DFT results

Crystal & Method & Remark & κ$_e$ (Wiedemann–Franz, 300 K) [W/(m K)] & Bulk/shear modulus ratio & Longitudinal wave velocity [km/s] & v$_t$ [km/s] & Debye sound velocity v$_D$ [km/s] & Debye temperature θ$_D$ [K] & Minimum phonon thermal conductivity [W/(m K)] \\
\hline
NiAs-type PtSb & r²SCAN & metallic, and in good metals electrons carry most of the heat & 40 & 4.16 & 3.80 & 1.62 & 1.83 & 198 & 0.52 \\